{"compound": "LaYO3", "space_group": "#148", "system": "at a pressure of 3 GPa", "method": "HSE06", "calculated direct band gap [eV]": 5.973}
{"compound": "Ru2FeAl", "space_group": "#225", "system": "biaxially strained by -1.6% in the (110) plane", "method": "HISS", "remark": "not the ground state", "calculated band-gap energy [eV]": 0.00}
{"compound": "GaAlP2", "space_group": "#186", "method": "HSE06+D3(BJ)", "remark": "doubtful: it includes the strain energy of another functional's geometry", "enthalpy of formation [eV atom⁻¹]": -0.29}
{"compound": "TiNAt", "space_group": "#59", "method": "vdW-DF2", "enthalpy of formation [eV atom⁻¹]": -1.21}